BaSrHfZrO$_{6}$ (Pmmm, #47), uniaxial strain ε = +0.5% along [001]; DFT (PBEsol) (remark: doubtful); hole mass (harmonic mean over directions): 1.247 m_e
NaLaHfSnO6 (I-4); DFT (r2SCAN) (remark: doubtful); hole mass (harmonic mean over directions): 1.758 m_e